Crystal & Symmetry & System & Theory & Remark & Result \\
\hline
CeZrPd$_2$Sb$_2$ & C2/m & under uniaxial strain of +3% in the [11$\bar{2}$0] direction & DFT-PBEsol & - & atomic volume 21.3 Å³/atom \\
KCdSbCl$_6$ & P312 & - & SCAN & - & calculated E$_g$ (direct) 3.709 eV \\
NaInSeTe & R3m & - & r²SCAN+D3(BJ) & - & calculated E$_g$ (direct) 0.808 eV \\
AgCu$_3$ & Cmmm & - & TM & - & density of states within about 0.2 eV of the Fermi energy 0.299 states/eV per atom; mean Fermi speed 9.827 10⁵ m/s \\
BaAg2Br8 & I422 & +2% uniaxial strain along [110] & PET-MAD-S 1.6 (machine-learned potential) & doubtful: it relaxed to a cell whose proportions differ from the given one's by over 8%; without LO-TO splitting & highest Γ-point phonon frequency 248 cm⁻¹ \\
ScHfRh$_2$ & Fm$\bar{3}$m & - & SevenNet-l3i5 (machine-learned potential) & - & atomic volume 17.3 Å³/atom \\
IrNi$_5$ & Cmmm & biaxially strained by -2.25% in the (010) plane, cell otherwise fixed & SevenNet-l3i5 (machine-learned potential) & - & total energy per atom referenced to zero strain 19.62 meV atom⁻¹; average in-plane normal stress (+ tensile, − compressive) -12.96 GPa \\
Y$_8$Si$_5$C & I$\bar{4}$ & - & DFT (r2SCAN) & - & calculated bandgap energy 0.00 eV \\
GaAlN$_2$ & P4/mmm & under an applied pressure of 12 GPa & WC & - & atomic volume 8.7 Å³/atom \\
MoRu$_5$Si$_4$ & P4/mmm & - & hybrid DFT (HSE06) & - & lowest zone-center optical phonon frequency (negative if imaginary) 35.46 cm⁻¹ \\
Ag$_2$ZnSnSe$_3$S & Cm & - & PET-MAD-S 1.6 (machine-learned potential) & - & ΔE$_f$ -0.45 eV per atom \\
Zn$_5$S$_2$Te$_3$ & I$\bar{4}$m2 & - & MACE-MPA-0 (machine-learned potential) & - & ΔE$_f$ -0.57 eV per atom \\